Computed values

According to r²SCAN+rVV10 with HSE06 band edges, a Hf(0001)/MgO(001) (rock salt structure) stack has an electron barrier of 2.42 eV.
At the r²SCAN+rVV10 with HSE06 band edges level, a MgAu(100)/trigonal GeO2(10-11) stack (remark: this method failed a lab check: a barrier's change between two metals on one substrate) shows an electron barrier of 0.22 eV and a hole barrier of 5.22 eV.
At the r²SCAN+rVV10 with HSE06 band edges level, a Ca(100)/LaCuOS(102) stack (remark: this method failed a lab check: a barrier's change between two metals on one substrate) shows an electron barrier of 0.59 eV and a hole barrier of 2.27 eV.
According to r²SCAN with HSE06 band edges, the AlGaN2(000-1)/ZrCr2 interface (remark: this method failed its lab check) has an electron barrier of 1.51 eV and a hole barrier of 2.68 eV.